Compound; Space group; Case; Method; Remark; Result
C2H6Zn; P21/c; -; r²SCAN+rVV10; doubtful; direction-averaged hole mass m_h (harmonic mean) 1.716 m_0
SnGeTe3; P-31m; under biaxial strain of -2% in the (0001) plane; optB88-vdW; -; volume 32.7 Å³ per atom
TiAg2Al5; I4/mmm; -; MACE-MPA-0 (machine-learned potential); without LO-TO splitting; highest Γ-point phonon frequency 299 1/cm
V5WRu4; P4/mmm; -; HSE; -; compression modulus 283 GPa